the gas-phase reaction TiF3(OH) → TiF2(OH) + F by PBE0-D3(BJ) → Ti-F distance to the leaving ligand in the reactant 1.751 Å, total Wiberg-Mayer bond order to the leaving ligand 0.87, relaxed force constant of the bond that breaks 442 N/m, Bader charge on the leaving ligand in the reactant -0.64 e, electronic dissociation energy to unrelaxed fragments 591 kJ/mol
gas-phase reaction TiCpF3 → TiCpF2 + F by PBE0-D3(BJ) → Ti-F distance to the leaving ligand in the reactant 1.769 Å, total Wiberg-Mayer bond order to the leaving ligand 0.85, relaxed force constant of the bond that breaks 404 N/m, Bader charge on the leaving ligand in the reactant -0.65 e, electronic dissociation energy to unrelaxed fragments 557 kJ/mol